DFT results

orthorhombic ZrSi$_{6}$ in Cmcm was studied in r2SCAN meta-GGA, where its formation energy equals -0.23 eV/atom.
Within r2SCAN meta-GGA, cubic GeSiH$_{2}$ in P2$_{1}$3 is found to have a formation energy of 0.09 eV/atom.
Within r2SCAN+rVV10, monoclinic MoVTi$_{2}$Te$_{5}$ in P2$_{1}$/m is found to have a formation energy of -0.57 eV/atom.
Ga5RuO4 in P2/m was studied in r2SCAN meta-GGA, where its formation energy equals -1.34 eV/atom.
monoclinic NiSbO$_{5}$P in P2$_{1}$/c was studied in r2SCAN+U+rVV10, where its formation energy equals -1.90 eV/atom.
Within r2SCAN meta-GGA, cubic Mn$_{7}$MgH$_{6}$ in Fm-3m is found to have a formation energy of 0.00 eV/atom.
tetragonal FeVHfC in I4mm was studied in r2SCAN meta-GGA, where its formation energy equals -0.48 eV/atom.
C3HBN in P-3m1 was studied in r2SCAN+rVV10, where its formation energy equals -0.49 eV/atom.